formula, symmetry, case, functional, remark, result
CdCuAgSiTe4, I-4, -, PET-OMat-S (machine-learned potential), -, lowest optical phonon at the zone centre (negative if imaginary) 32.86 cm⁻¹
PtNiCa2N, P4/mmm, -, PBEsol, -, lowest optical phonon at the zone centre (negative if imaginary) 43.91 cm⁻¹; resistivity from phonons at 300 K (in the basal plane) 44.93 μΩ cm; resistivity from phonons at 300 K (along c) 2.272 μΩ cm; electron-phonon coupling constant λ 0.089; electrons' mean free path at 300 K 31.27 nm
Cd2In3AlO8, R-3m, -, PET-OMAD-S (machine-learned potential), -, lowest optical phonon at the zone centre (negative if imaginary) 86.65 cm⁻¹; mean lattice thermal conductivity at 300 K 10.71 W/(m K); lattice thermal conductivity across the c axis at 300 K 10.44 W/(m K); lattice thermal conductivity along the c axis at 300 K 11.26 W/(m K); mean lattice thermal conductivity at 300 K with a single isotope of each element 10.83 W/(m K)
PbK2STe, P2_1/m, -, r2SCAN, -, lowest optical phonon at the zone centre (negative if imaginary) 35.63 cm⁻¹; mean electronic relative permittivity 5.011; long-wavelength refractive index (mean over directions) 2.239
Ge3SeTe2, P3m1, +2.4% (0001) biaxial strain, PET-OMat-S (machine-learned potential), -, lowest optical phonon at the zone centre (negative if imaginary) 47.37 cm⁻¹
Al3Fe2Mn, P4/mmm, 12 GPa, PBEsol, -, lowest optical phonon at the zone centre (negative if imaginary) 189.6 cm⁻¹
PbFeMn2, F-43m, -, PBEsol, not the ground state, lowest optical phonon at the zone centre (negative if imaginary) 153.2 cm⁻¹
Al4InN2As3, R3m, -, r2SCAN, -, lowest optical phonon at the zone centre (negative if imaginary) 48.12 cm⁻¹
Al4Ti5Y, P4/mmm, -, PBEsol, -, lowest optical phonon at the zone centre (negative if imaginary) 64.40 cm⁻¹
Hg2Cd2MgTe5, R3m, +1% (0001) biaxial strain, r2SCAN, -, lowest optical phonon at the zone centre (negative if imaginary) 16.76 cm⁻¹
Ag2GaInO4, P-3m1, -, PET-MAD-S 1.6 (machine-learned potential), -, lowest optical phonon at the zone centre (negative if imaginary) 26.03 cm⁻¹; mean lattice thermal conductivity at 300 K 10.52 W/(m K); lattice thermal conductivity across the c axis at 300 K 10.35 W/(m K); lattice thermal conductivity along the c axis at 300 K 10.85 W/(m K); mean lattice thermal conductivity at 300 K with a single isotope of each element 10.58 W/(m K)
Mg2BaAs2O8, R-3, 3 GPa, PBEsol, -, lowest optical phonon at the zone centre (negative if imaginary) 92.70 cm⁻¹; mean electronic relative permittivity 3.332; long-wavelength refractive index (mean over directions) 1.825; birefringence (extraordinary less ordinary index) -0.024